Within LAK, RhPdNi₂Ge₂ (P4mm, #99) is found to have an electronic density of states near the Fermi level (within about 0.2 eV) of 0.379 states/eV per atom.

Within HSE06 hybrid DFT, Ta₄FeZn (P4/mmm, #123) is found to have an electronic density of states near the Fermi level (within about 0.2 eV) of 0.591 states/eV per atom.

Within DFT-LDA, HfSnPt₂S₈ (P2/m, #10) (+2% biaxial strain in the (001) plane) is found to have an electronic density of states near the Fermi level (within about 0.4 eV) of 0.208 states/eV per atom.

oxygen (P4₁2₁2, #92) (at 2 GPa) was studied in r2SCAN+D3(BJ), where its cell volume per atom equals 14.1 A^3/atom.